compound & space group & system & theory & remark & result \\
\hline
GaInZnO4 & R3m & Ir substitutional on Zn & DD-RSH-CAM & - & Ir–O nearest-neighbour bond length for charge 0 1.99 Å; off-center distance of the Ir dopant, charge state 0 0.41 Å \\
a-InGaZnO (In:Ga:Zn = 3:1:1) & - & O atom (neighbours In at 2.10 Å (which has 4 O), In at 2.24 Å (6 O), In at 2.44 Å (6 O), In at 2.46 Å (6 O); 3.37 Å from the defect) at an O vacancy (charge +1; the missing O was bonded to 4 In; nearest metals In at 2.1 Å, In at 2.2 Å, In at 2.6 Å, In at 2.6 Å and In at 3.7 Å) & HSE06 on r2SCAN geometries & not checked against measurements; a learned potential made the glass; the structure isn't a minimum in HSE06; it may ionize in a larger cell; this form is never the stable one in HSE06 & isotropic hyperfine interaction constant of the ¹⁷O nucleus -40.3 MHz; smallest-magnitude ¹⁷O A-tensor principal component -30.3 MHz; intermediate-magnitude principal component of the oxygen-17 hyperfine interaction -30.5 MHz; principal ¹⁷O hyperfine coupling constant of largest magnitude -60.2 MHz \\
an O vacancy near the interface of amorphous Al2O3 on ZnO(11-20) & - & 0.5 Å into the ZnO from interface 1, total charge 0, reaction: the O vacancy + H2 → 2 H on its cations & r2SCAN meta-GGA & one path at one site in one model; the H2 is bound to the site; not checked against measurements & E_TS − E_IS 0.71 eV; reverse barrier 1.40 eV; ΔE = E_final − E_initial -0.69 eV \\
Si(100)-(2×1), with one H on each dimer atom & - & etch step (*Si)2(*SiH)SiF + HF(g) → (*Si)2SiF2 + *SiH2 (HF breaking the Si-Si dimer bond; doped with As; As in place of a subsurface Si, two bonds from the site), 1.18 nm² cell & HSE06-D3(BJ)//r2SCAN+rVV10 & not checked against measurements; a state is metallic, and so sensitive to the k-mesh; its electronic state is in doubt & reactant adsorption energy (negative if bound) -0.33 eV \\
8-formula-unit anatase TiO2 supercell with 4 Si substituted for Ti & - & space group P2221, single quasi-random configuration, referred to ideal anatase axes with a ≤ b, one domain at 0 K, cell clamped at its stress-free size and shape & r2SCAN+rVV10 with PBEsol's Born charges and ε∞ & this method missed its lab check & b-axis relative permittivity between −1 and +1 MV/cm 21.9; change in polarization along b on applying 1 MV/cm 1.85 μC/cm²; b-axis energy storage density (ESD) at 1 MV/cm 0.92 J/cm³ \\
reaction Mo((CH3)3CN)2(N(CH3)2)* → Mo((CH3)3CN)2* + N(CH3)2* on Mo(110) & - & - & optB88-vdW//rev-vdW-DF2 & this method puts whole depositions too far uphill; a ligand is bound by another atom than usual & reaction energy for separately adsorbed reactants and products -0.78 eV \\
monoclinic HfO2 & - & N-Al pair (N_O–Al_Hf), charge +3, spin 1/2, on the O site with 3 Hf at a mean 2.08 Å, about C1 symmetry, nucleus: N with 2 O at 1.30 to 1.35 Å, 1 Al at 1.92 Å and 1 Hf at 2.84 Å, part of the defect and with the most spin & r2SCAN on HSE06 geometries & - & ¹⁴N nuclear quadrupole coupling constant 4.84 MHz; spin density integrated over the atom's Voronoi cell 0.554 electrons \\
gaseous HfF4(OH2) & - & name: aquatetrafluorohafnium & ωB97M-V//ωB97X-D3(BJ) & - & weight of Hf-centered 5d orbitals in the fragmented anion's excess-electron orbital 50 %; weight of Hf-centered 6s orbitals in the fragmented anion's excess-electron orbital 41 %; proportion of the fragmented anion's extra-electron orbital not accounted for by shells occupied in the isolated atoms 6 %; root-mean-square radius of the orbital occupied by the excess electron in the dissociated anion 1.8 Å \\
SiCH2CHCH2 on the Co/Si-terminated (110) surface of CoSi2 & - & - & r2SCAN+rVV10//rev-vdW-DF2 & the same calculation in rev-vdW-DF2 missed its lab check & formation energy referenced to gas-phase CH4, SiH4 and H2 1.85 eV \\
bare NiSi(010), in the setting Pnma, whose b is the shortest axis & - & butanethiol adsorbed, 1.13 nm² cell, gas at 10 Pa & transition-state theory on rev-vdW-DF2//r2SCAN+rVV10 & not checked against measurements; the slab has a lower form & log10(equilibrium coverage) of the molecularly adsorbed species at 250 °C, as a fraction of sites and with reactions neglected -2.7 \\
first intermediate in H2SO4-induced Si–O bond rupture in water for a Si(OH)2F–OSi(OH)3 cluster representing SiO2 & - & 3 further explicit waters, etchant at 1 mol/L, its parts already together, associative path; at this point: adduct & ωB97M-V/SMD//B3LYP-D4 & - & Wiberg bond order between the central Si and the leaving O 0.67; IAO net charge q(Si) of the central atom 1.93 e; leaving O atom charge (IAO) -1.02 e \\
alpha-Al2O3 & R-3c & Ge-Cl pair (Ge_Al–Cl_O), in the q = 0 charge state & r2SCAN meta-GGA & such values missed their lab check & initial-state O 1s BE shift vs. the perfect crystal (avg. of 2 atoms, 3.4 Å from defect center) 0.03 eV; initial-state O 1s BE shift vs. the perfect crystal (avg. of 2 atoms, 3.7 Å from defect center) 0.11 eV; initial-state O 1s core-level binding energy shift relative to the pristine crystal for an atom 4.0 Å from the defect center 0.13 eV; initial-state O 1s core-level binding energy shift relative to the pristine crystal for an atom 4.3 Å from the defect center -0.30 eV; initial-state O 1s core-level binding energy shift relative to the pristine crystal for an atom 4.8 Å from the defect center 0.31 eV; initial-state O 1s core-level binding energy shift relative to the pristine crystal for an atom 5.0 Å from the defect center -0.30 eV \\